Calculated properties

When monoclinic CrOsO4 [P2/c] (transition: Néel) is calculated with r2SCAN linear response, the mean-field T_N from linear-response exchange constants is 567 K, the paramagnetic Curie temperature θ_p from linear-response theory is -630 K, the magnon band width W_mag (linear-response method) is 156 meV and the magnon velocity v_m calculated by the linear-response method is 30.6 km s⁻¹. When orthorhombic FeOsO4 [P2_12_12] (transition: Néel) is calculated with r2SCAN+U linear response, the mean-field T_N from linear-response exchange constants is 1051 K, the paramagnetic Curie temperature θ_p from linear-response theory is -856 K, the magnon band width W_mag (linear-response method) is 302 meV and the magnon velocity v_m calculated by the linear-response method is 43.9 km s⁻¹. When Li2Fe2Ru2O9 [P-3c1] (transition: Néel) is calculated with r2SCAN linear response, the mean-field T_N from linear-response exchange constants is 1124 K, the paramagnetic Curie temperature θ_p from linear-response theory is -751 K, the magnon band width W_mag (linear-response method) is 289 meV and the magnon velocity v_m calculated by the linear-response method is 35.2 km s⁻¹.